reactant complex of the gas-phase oxidative addition Cu(acac) + CH3CH2I → Cu(C2H5)(acac)I, singlet; acac: acetylacetonate; PBE0-D3(BJ)//ωB97X-D3(BJ) (remark: not checked against measurements); H − H(separated reactants) at 298 K: -95.2 kJ/mol
reactant complex of the gas-phase ligand exchange SiH(N(CH3)2)3 + Al(CH3)3 → SiH(CH3)(N(CH3)2)2 + Al(N(CH3)2)(CH3)2, singlet state; r2SCAN-D4//ωB97X-D3(BJ) (remark: not checked against measurements); H − H(separated reactants) at 298 K: -79.5 kJ/mol
reactant complex of the gas-phase protolysis ScCp2Cl + HCOOH → Sc(HCOO)Cp2 + HCl, singlet state; PBE0-D3(BJ)//ωB97X-D3(BJ) (remark: not checked against measurements); H − H(separated reactants) at 298 K: -109.3 kJ/mol
reactant complex of the gas-phase reaction MoCp2 + Si(OOH)(OSiH3)3 → MoH(OOSi(OSiH3)3)Cp2, triplet; second reactant: a molecular model of a hydroperoxide; surface modeled: silica; ωB97M-V//ωB97X-D3(BJ) (remark: not checked against measurements); H − H(separated reactants) at 298 K: -44.5 kJ/mol
entrance-channel complex of gas-phase protonolysis, Sc(N(CH3)2)3 + HCOOH → Sc(N(CH3)2)2(HCOO) + HN(CH3)2, singlet state; PBE0-D3(BJ)//ωB97X-D3(BJ) (remark: not checked against measurements); H − H(separated reactants) at 298 K: -58.5 kJ/mol
product complex of the gas-phase ligand exchange Ta(N(CH3)2)5 + Al(CH3)3 → Ta(N(CH3)2)4(CH3) + Al(N(CH3)2)(CH3)2, singlet state; PW6B95-D3(BJ)//ωB97X-D3(BJ) (remark: not checked against measurements); H − H(separated reactants) at 298 K: -93.5 kJ/mol
encounter complex in the gas-phase protolytic reaction of W(CH3O)2Br3 with CH3OH yielding W(CH3O)3Br2 and HBr, doublet state; ωB97M-V//ωB97X-D3(BJ) (remark: not checked against measurements; strong spin-orbit coupling is left out); H − H(separated reactants) at 298 K: -98.2 kJ/mol
entrance-channel complex of the gas-phase Al(C2H5)2Cl + Zn(C2H5)2 → Al(C2H5)3 + Zn(C2H5)Cl exchange reaction, singlet state; ωB97M-V//ωB97X-D3(BJ) (remark: not checked against measurements); H − H(separated reactants) at 298 K: -54.2 kJ/mol
intermediate of the gas-phase silylation Ir(Me-amd)(CO)2 + Si2H6 → Ir(SiH3)(CO)2 + SiH3N(C(CH3)(NCH3))(CH3), singlet, whose only reacting bonds are the old Ir-N and the new Ir-Si; Me-amd: N,N'-dimethylacetamidinate; ωB97M-V//ωB97X-D3(BJ) (remark: not checked against measurements); H − H(separated reactants) at 298 K: -112.7 kJ/mol
exit-channel complex of the gas-phase TiF4 + GeH3 → TiF3 + GeH3F abstraction, doublet state; ωB97M-V//ωB97X-D3(BJ) (remark: not checked against measurements); H − H(separated reactants) at 298 K: -65.8 kJ/mol
pre-reactive complex of the abstraction RuH2(PF3)4 + CH3 → RuH(PF3)4 + CH4 in the gas phase, doublet state; ωB97M-V//ωB97X-D3(BJ) (remark: not checked against measurements); H − H(separated reactants) at 298 K: -3.7 kJ/mol
reactant complex of the gas-phase abstraction Al(CH3CH(CH3)O)(CH3)2 + Cl → Al(CH3CH(CH3)O)(CH2)(CH3) + HCl, doublet state; PW6B95-D3(BJ)//ωB97X-D3(BJ) (remark: not checked against measurements); H − H(separated reactants) at 298 K: -196.7 kJ/mol
pre-reaction complex of the gas-phase protonolysis AlH(CH3)2 + (CH3)2NNH2 → AlH(CH3N(CH3)NH)(CH3) + CH4, singlet state; ωB97M-V//ωB97X-D3(BJ) (remark: not checked against measurements); H − H(separated reactants) at 298 K: -120.0 kJ/mol
encounter complex in the gas-phase protolytic reaction of In(CH3)2Cl with HCl yielding In(CH3)Cl2 and CH4, singlet state; PBE0-D3(BJ)//ωB97X-D3(BJ) (remark: not checked against measurements); H − H(separated reactants) at 298 K: -33.1 kJ/mol
entrance-channel complex of the gas-phase NbHF4 + BH3 → NbH2F3 + BH2F exchange reaction, singlet state; r2SCAN-D4//ωB97X-D3(BJ) (remark: not checked against measurements); H − H(separated reactants) at 298 K: -132.7 kJ/mol
encounter complex in the gas-phase protolytic reaction of MoO(CH3O)Cl3 with CH3OH yielding MoO(CH3O)2Cl2 and HCl, singlet state; PBE0-D3(BJ)//ωB97X-D3(BJ) (remark: not checked against measurements); H − H(separated reactants) at 298 K: -57.2 kJ/mol